Calculated properties

1. BaIrP (No. 64), (001) facet, film thickness 3.8 Å: DFT (PBEsol) EA 3.77 eV
2. Pt4Sn (I4/m), (100) surface, 9.4 Å film: HSE06 hybrid DFT work function 5.04 eV